With r2SCAN+D4, we obtain for a bismuth dopant on a tellurium site (BiTe) in Ga$_{2}$CdSe$_{2}$Te$_{2}$ (C2, No. 5) (substitution level 1/10) a computed largest gap near E$_{F}$ of 0.515 eV and a computed energy gap between occupied and unoccupied states of 0.515 eV.

With hybrid DFT (HSE06), we obtain for WSnCdO$_{6}$ (P4$_{2}$nm, No. 102) a computed largest gap near E$_{F}$ of 3.586 eV and a computed energy gap between occupied and unoccupied states of 3.586 eV.

Calculations on Cd substituting for Al in AlSBr (C2/m) (1 in 12) with SCAN+rVV10 yield a computed largest gap near E$_{F}$ of 3.282 eV and a computed energy gap between occupied and unoccupied states of 0.376 eV.

Calculations on AlAg$_{2}$BSe$_{4}$ (I$\bar{4}$, No. 82) with M06-2X yield a computed largest gap near E$_{F}$ of 5.061 eV and a computed energy gap between occupied and unoccupied states of 5.061 eV.